First-principles data

Task: estimate the DFT-r2SCAN result for Ba$_2$PdAg$_3$In$_4$ (P$\bar{4}$m2).
Answer: cell volume per atom 26.5 Å³/atom

Task: estimate the DFT-r2SCAN result for Ca$_3$Cu$_7$Ga$_2$ (R$\bar{3}$m).
Answer: cell volume per atom 16.5 Å³/atom

Task: estimate the r2SCAN+U result for SrEuVO2Br2 (I4mm).
Answer: cell volume per atom 19.9 Å³/atom

Q: What does DFT-r2SCAN give for ordered Ba$_{0.5}$Sr$_{0.5}$AgH$_3$ (C2/c)?
A: The cell volume per atom is 15.5 Å³/atom.

Q: What does DFT-r2SCAN give for Li3Ir2H9 (P63/mmc)?
A: The cell volume per atom is 8.6 Å³/atom.

Task: estimate the DFT-r2SCAN result for Ru$_2$Zn$_6$Ga (C2/m).
Answer: cell volume per atom 13.8 Å³/atom

Task: estimate the r2SCAN+rVV10 result for SrCaAg2Bi2 (P3m1).
Answer: cell volume per atom 27.5 Å³/atom

Q: What does DFT-r2SCAN give for YbPdP (I41md)?
A: The cell volume per atom is 19.1 Å³/atom.